Simulation summary

* lautite (CuAsS): r2SCAN meta-GGA calculated band-gap energy 0.0 eV
* tetragonal SrCr4N4 [I4/m]: r2SCAN meta-GGA formation energy per atom -0.7 eV/atom
* HfWO5 [P21/c]: r2SCAN+rVV10 theoretical density 8.74 g/cm3, energy relative to the most stable decomposition products 32 meV atom⁻¹, cohesive energy of the solid 7.15 eV/atom
* triclinic AlVSeS3 [P1]: r2SCAN+rVV10 cell volume per atom 20 Å³/atom
* NiAs-type nickel bismuthide: r2SCAN+rVV10 net spin moment 0.0 Bohr magnetons per atom
* ErCrCoSi2 [Cmme], (110) surface: r2SCAN meta-GGA surface energy γ 1.8 J/m2
* (1 0 0)-oriented tetragonal LiCr4Se5 surface [I4/m]: r2SCAN+rVV10 workfunction 4.5 eV
* BaMn2SbP [Cmcm]: r2SCAN meta-GGA net spin moment 0.0 Bohr magnetons per atom